Calculations on Ga2HfN4Zn (Pmn2_1) with r2SCAN meta-GGA yield a ρ of 7.37 g cm⁻³, an energy above the lowest-energy combination of other phases of 68 meV atom⁻¹ and an E_coh of 4.93 eV atom⁻¹.

With r2SCAN meta-GGA, we obtain for BiFe2GdO6 (P2_1/m) a ρ of 8.14 g cm⁻³, an energy above the lowest-energy combination of other phases of 33 meV atom⁻¹ and an E_coh of 5.37 eV atom⁻¹.